Formula	Symmetry	Theory	Saturation magnetization [T]	Spin polarization of the density of states at the Fermi level [%]
Fe6CoPd12	R-3	r²SCAN	1.10	-57
LiTl2MnI6	P-1	r²SCAN+U+rVV10	0.13	85